{"formula": "In2GaAlO4", "sg": "P-31m", "xc": "MACE-MPA-0 (machine-learned potential)", "Hill-averaged shear modulus G_H [GPa]": 64.44, "Hill-averaged Young's modulus [GPa]": 165.7, "ω_max(Γ) of the simulation cell [cm⁻¹]": 582.8, "relative energy vs. P-3m1 ordering [meV/atom]": -2.213}
{"formula": "PbCl2-type calcium difluoride", "case": "-1% uniaxial strain along [010]", "xc": "PBEsol+D3(BJ)", "hole effective mass (harmonic mean over directions) [m_e]": 2.198}
{"formula": "MoReS2Se2", "case": "2D sheet, +4.5% uniaxial strain in its plane, at right angles to a shortest lattice vector, other dimensions held", "xc": "PBE+SOC", "mean density of states in a window of roughly ±0.2 eV centred on E_F [states/eV per atom]": 0.530}
{"formula": "KNaSe", "sg": "F-43m", "case": "on the lattice of RbNaSe", "xc": "MACE-MPA-0 (machine-learned potential)", "lowest zone-centre optic mode frequency (negative when imaginary) [cm⁻¹]": 94.89}
{"formula": "rhombohedral As3Ga5P2", "sg": "R3m, rhombohedral", "case": "-3% biaxial strain in the (0001) plane", "xc": "GFN1-xTB (tight binding)", "V/N [Å³/atom]": 22.4}
{"formula": "tetragonal GeO8SiSn2", "sg": "I-4, tetragonal", "case": "+1.6% biaxial strain in the (110) plane", "xc": "rigid-ion Morse (force field)", "V/N [Å³/atom]": 10.7}
{"formula": "monoclinic CrF3MoN3", "sg": "Cm, monoclinic", "xc": "PET-OMat-S (machine-learned potential)", "remark": "without LO-TO splitting", "ω_max(Γ) [cm⁻¹]": 903}
{"formula": "monoclinic Cd2Cl3P3Zr2", "sg": "C2/m, monoclinic", "xc": "LDA", "computed band-gap energy [eV]": 0.68}
{"formula": "orthorhombic B4MnV", "sg": "Pmmm, orthorhombic", "xc": "PBE", "total magnetic moment per atom [μ_B/atom]": 0.00}
{"formula": "Sn3Sb4", "sg": "I-43d", "case": "at 20 GPa", "xc": "r2SCAN", "mean density of states in a window of roughly ±0.4 eV centred on E_F [states/eV per atom]": 0.492}
{"formula": "rutile (titania)", "xc": "optB86b-vdW", "lowest zone-centre optic mode frequency (negative when imaginary) [cm⁻¹]": 71.82}
{"formula": "SnMoS4", "sg": "P-6m2", "case": "-1.2% biaxial strain in the (0001) plane", "xc": "PBEsol0", "computed E_g (direct) [eV]": 2.536}